NbOsSb (F-43m) / r²SCAN / crystallographic density D_x: 11.28 g/cm3 / energy relative to competing phases: -140 meV per atom / E_coh: 6.09 eV/atom
Pr2ScMoO6 (P2_1/c) / r²SCAN / volume: 13 Å3/atom
Lu2TaN3I2 (R3m) / r2SCAN+rVV10 / calculated E_g: 0.0 eV
Pd2Al2Si (P-3m1), (11-20) slab / r²SCAN / WF: 4.8 eV
K2PdSb2 (Cmcm) / HSE / calculated minimum vertical gap between the valence and conduction bands: 1.48 eV
VF4 (P2_1/c), start: r²SCAN / spin-polarised G₀W₀@r2SCAN / energy of the lowest unoccupied d state above the CBM (G0W0 from r2SCAN): 0.00 eV
RbK2LuBr6 (P21) / r2SCAN+rVV10 / net magnetization: 0.0 μ_B/atom
Be3P2 (P4_2/nmc) / r²SCAN / E_form: -0.3 eV/atom
MgCo(TeO3)2 (Pmc21) / r2SCAN+U / volume: 15 Å3/atom
Rb2FeF6 (I4/mmm) / HSE / maximum local magnetic moment: 1.73 μB / saturation magnetization: 0.00 T / min(E_non-FM) − E_FM: 0.0 meV per magnetic atom
Fe4SiO5(PO4)F (Pmn21) / r2SCAN+U / E_form: -2.2 eV/atom
Sr2LaRuO6 (P2_1) / r²SCAN / net magnetization: 0.0 μ_B/atom